{"compound": "NiPt2Fe", "space_group": "P4/mmm", "method": "DFT-HSE06", "D(E) averaged from about 0.4 eV below to about 0.4 eV above EF [states/eV per atom]": 0.306, "spin polarisation of the electronic states near the Fermi level [%]": -44.48, "maximum site-projected spin moment [μB]": 3.745}
{"compound": "magnesium ditelluride", "space_group": "Pnnm", "method": "DFT-r2SCAN", "mass per unit volume [g/cm³]": 5.079, "average nearest-neighbor distance ⟨dNN⟩ [angstrom]": 2.826, "unit-cell edge length a [angstrom]": 5.804, "b-axis length [angstrom]": 7.097, "c-axis lattice parameter [angstrom]": 4.437, "mean distance d_avg of the 4 nearest atoms from the Te site [angstrom]": 2.912}
{"compound": "SnCdTe2", "space_group": "P3m1", "method": "r²SCAN+rVV10", "remark": "without LO-TO splitting", "ω_max(Γ) [cm⁻¹]": 175}
{"compound": "CaCd2Zn2S5", "space_group": "R3m", "method": "optB88-vdW", "direction-averaged hole mass mh (harmonic mean) [m_e]": 0.495}
{"compound": "MgCd3S3Se", "space_group": "P3m1", "system": "-1.2% biaxial strain in the (0001) plane", "method": "DFT-PBEsol", "calculated band gap [eV]": 0.95}
{"compound": "PtBa", "space_group": "P6_3/mmc", "method": "MN12-SX", "calculated band gap [eV]": 0.00}
{"compound": "Cu2CaGeTe4", "space_group": "I-42m", "system": "-2.4% biaxial strain in the (100) plane", "method": "PET-OMat-S+D3(BJ) (machine-learned potential)", "average volume per atom [Å³ per atom]": 29.0}
{"compound": "Ti3Ru", "space_group": "Immm", "method": "DFT-r2SCAN", "formation energy from the elements [eV/atom]": -0.44}
{"compound": "In5Ga2Sb3As4", "space_group": "R3m", "method": "r²SCAN+D3(BJ)", "calculated band gap [eV]": 0.00}
{"compound": "D022 VPd3", "space_group": "I4/mmm", "system": "+1% biaxial strain in the (001) plane", "method": "DFT-PBEsol", "net magnetization [μ_B/atom]": 0.09}
{"compound": "InGeGaTe3", "space_group": "P3m1", "method": "DFT-PBEsol", "min. optical phonon freq. at Γ (imag. as negative) [cm⁻¹]": 69.74, "phonon resistivity ρph perpendicular to c at T = 300 K [micro-ohm cm]": 41.96, "c-axis electron-phonon resistivity at 300 K [micro-ohm cm]": 38.55, "dimensionless electron–phonon coupling λel-ph": 0.644, "electron mean free path λ (300 K) [nm]": 5.006}
{"compound": "Ag2GaBO4", "space_group": "I-4", "system": "+0.75% biaxial strain in the (001) plane", "method": "MACE-MPA-0+D3(BJ) (machine-learned potential)", "remark": "without LO-TO splitting", "ω_max(Γ) [cm⁻¹]": 835}